First-principles data

DFT (PBEsol) predicts that the band of the C-C stretch of CH3 bonded to C (mixed with the skeletal bend at C bonded to three C and Hf; one mode per cell) at the reacting site after the step O-H* + Hf(MeCp)2Me(OMe) → O-Hf(MeCp)2(OMe)* + CH4 on α-cristobalite SiO2(101) with 4.9 single silanols per nm² (1.6 nm² cell) (remark: not checked against measurements; another conformer than in r2SCAN+rVV10; the product may have lower forms) has an out-of-plane IR intensity per cell of 0.0 km/mol.

rev-vdW-DF2 gives the band of the antisymmetric Hf-O stretch of O bonded to three Hf and Mo (mixed with the Hf-O stretch of OH bonded to two Hf; the higher in wavenumber of 2 such; one mode per cell) at the reacting site after the step O-H* + MoF6 → O-MoF5* + HF on hydroxylated monoclinic HfO2(-111), with 2.3 terminal OH and 2.3 bridging OH per nm² (1.3 nm² cell) (remark: not checked against measurements; other bonds also changed, which the equation doesn't show; the product may have lower forms; less sure, as it couples to atoms that were held) an out-of-plane IR intensity per cell of 8.0 km/mol.

r2SCAN+rVV10 predicts that the band of the Si-H stretch of SiH bonded to Ge and two Si (one mode per cell) at the reacting site before the step Br* + H* → HBr(g) (at two bonded surface atoms (Ge-Br and Ge-H)) on otherwise H-passivated (110) surface of Si (1.3 nm² surface cell) (remark: not checked against measurements) has an out-of-plane IR intensity per cell of 5.8 km/mol.

DFT (PBEsol) predicts that the band of the N-H stretch of hydrogen-bonded NH2 bonded to Si (the lower in wavenumber of 2 such; one mode per cell) at the reacting site after the step N-Hf(NH2)(NMe2)2* + NH3 → N-Hf(NH2)2(NMe2)* + HNMe2 (earlier: Hf(NMe2)4 binds at N-H and loses NMe2 as HNMe2, then NH3 replaces the grafted group's NMe2 with NH2, releasing HNMe2) on β-Si3N4(0001) with 6.0 NH2/nm² and 6.0 NH/nm² (1.5 nm² surface cell) (remark: not checked against measurements; another conformer than in r2SCAN+rVV10; the product may have lower forms) has an out-of-plane IR intensity per cell of 120 km/mol.

rev-vdW-DF2 gives the band of the bend of CH bonded to two C, Pt and Ru (the 8th highest in wavenumber of 8 such; 2 modes per cell) at the reacting site after the step Pt(MeCp)Me3 → C9H15Pt* + H* (Pt(MeCp)Me3 dissociates at a C-H bond of the ring's methyl) on bare (0001)-oriented Ru (1.0 nm² surface cell) (remark: not checked against measurements; the product may have lower forms) an out-of-plane IR intensity per cell of 9.3 km/mol.